ordered Cs0.6Li0.4Br [Cm], I substitutional on Br (3-fold site), 1-in-15 replacement by DFT-PBEsol -> calculated widest gap near the Fermi level 3.903 eV, calculated gap between filled and empty levels 3.903 eV
H6Cu3ZnO6Cl2 [P-3m1], Fe substitutional on Cu, 1-in-6 replacement by hybrid DFT (HSE06) (remark: doubtful) -> calculated widest gap near the Fermi level 1.534 eV
α-Ge3N4, Re substitutional on Ge (site 2 of 2), 1-in-12 replacement by hybrid DFT (HSE06) -> calculated widest gap near the Fermi level 1.537 eV, calculated gap between filled and empty levels 1.537 eV, net spin moment of the cell 1 μB
Sn2Zr3Se8 [C2/m] by hybrid DFT (HSE06) -> calculated widest gap near the Fermi level 1.146 eV, calculated gap between filled and empty levels 1.146 eV
Th3P4-type Hf3N4, Mn substitutional on Hf, 16.7% Mn doping by DSH -> calculated widest gap near the Fermi level 0.576 eV, calculated gap between filled and empty levels 0.576 eV, net spin moment of the cell 3 μB, largest spin moment on one atom 3.654 μB [lab value: undoped Hf3N4 (cubic Th3P4 type, I-43d): band gap 1.8 eV (nearly direct; spectroscopy combined with theory, soft X-ray spectroscopy)]
ordered Mg0.375Cd0.625S0.75Se0.25 [Cm], neutral Mg interstitial, 32-site supercell by mTASK -> calculated widest gap near the Fermi level 2.286 eV, calculated gap between filled and empty levels 2.286 eV
ordered Hf0.5Ti0.5SSe [C2/m], neutral Ti-on-Hf antisite, 36-site supercell by HSE06+D3(BJ) -> calculated widest gap near the Fermi level 0.602 eV, calculated gap between filled and empty levels 0.602 eV
ordered In0.25Al0.75N [Amm2], neutral N vacancy (next to 3 Al and 1 In), 32-site supercell by hybrid DFT (HSE06) -> calculated widest gap near the Fermi level 2.132 eV, calculated gap between filled and empty levels 0.361 eV, net spin moment of the cell 1 μB, largest spin moment on one atom 0.094 μB